Calculated properties

TaNbW10 (space group P-1) / HISS / density of states within about 0.4 eV of the Fermi energy 0.252 states/eV per atom
Ge6SSeTe4 (space group P3m1, no. 156) / rVV10 / atomic volume 27.2 Å³/atom
Ga2BNP2 (space group Cm, no. 8) / HSE / average electron effective mass 0.35 m₀
Ni2Co3 (space group I4/mmm, no. 139) / GGA-PBEsol / ΔHf 0.12 eV per atom